Calculated properties

| Compound | Space group | Theory | Remark | Formation energy from the elements [eV per atom] |
|---|---|---|---|---|
| TiSnS4 | Imma | PET-OMAD-S (machine-learned potential) | - | -0.84 |
| WRuO4 | Cmmm | r2SCAN | doubtful: it includes the strain energy of another functional's geometry | -1.69 |
| TiVSi4 | Amm2 | LDA | - | -0.52 |
| AlVC2 | P63mc | PBEsol | - | 0.16 |